DFT results

Crystal  Space group  System  Theory  ΔE_sub [eV]
ZrCuScSe₄  Imma, No. 74  titanium atom occupying a scandium lattice site, 1/4 substitution  r2SCAN+D3(BJ)-ATM  1.6